{"formula": "PSG with a 1:8 P:Si atomic ratio (modeled as Si32P4O74)", "case": "reaction Si-O + HCl → Si-Cl + H-O of one molecule with one Si-O bond, site selected as typical, Si–O distance 1.61 Å, first shell of 4 O for the attacked Si and 2 Si for the leaving O, Si–O–Si = 158°", "xc": "r2SCAN+rVV10", "remark": "barely checked against measurements; the glass is a bond-switching model; probably about 0.2 eV too low, to judge by coupled cluster on molecules", "TS energy (relative to the isolated molecule and bare glass) [eV]": 1.83, "activation energy E_a from the lowest-energy pre-reaction state at the bond [eV]": 2.18}
{"formula": "a-HfSiO4", "case": "reaction Si-O + H2 → Si-H + H-O of one molecule with one Si-O bond, single site picked for low TS energy, d(Si–O) = 1.59 Å, attacked Si coordination 4 O, leaving O coordination 1 Si + 1 Hf, ∠Si–O–Hf = 103°", "xc": "r2SCAN on r2SCAN+rVV10 geometries", "remark": "barely checked against measurements; a learned potential made the glass; probably about 0.2 eV too low, to judge by coupled cluster on molecules; the search is unsure in glasses with a metal; the attacked bond doesn't fully break", "TS energy (relative to the isolated molecule and bare glass) [eV]": 1.69, "activation energy E_a from the lowest-energy pre-reaction state at the bond [eV]": 1.57}
{"formula": "a-SiCN:H with 39 at.% H (modeled as Si36N22C28H54)", "case": "reaction Si-CH3 + HBr → Si-Br + CH4 of one molecule with one Si-CH3 bond, attack on Si bonded to 1 N and 3 C, cleaving one 1.88 Å bond to C that carries 3 H and 1 Si, at 106°, 112° and 116° to that bond, site chosen for low TS energy", "xc": "PBE0-D3(BJ) on r2SCAN+rVV10 geometries", "remark": "barely checked against measurements; the glass is a bond-switching model; probably about 0.2 eV too low, to judge by coupled cluster on molecules", "TS energy (relative to the isolated molecule and bare glass) [eV]": 0.61, "activation energy E_a from the lowest-energy pre-reaction state at the bond [eV]": 0.62}
{"formula": "a-Al2O3", "case": "reaction Al-O + CH3OH → Al-OCH3 + H-O of one molecule with one Al-O bond, attack at the Al of one AlO4 unit, on a typical 1.81 Å bond whose leaving O is shared by 4 Al at 105°, 106° and 109° to it", "xc": "r2SCAN+rVV10", "remark": "barely checked against measurements; a learned potential made the glass; other bonds change too; probably about 0.2 eV too low, to judge by coupled cluster on molecules; the search is unsure in glasses with a metal; includes a lasting rearrangement of the glass; a higher saddle may lie on the way", "TS energy (relative to the isolated molecule and bare glass) [eV]": 5.05}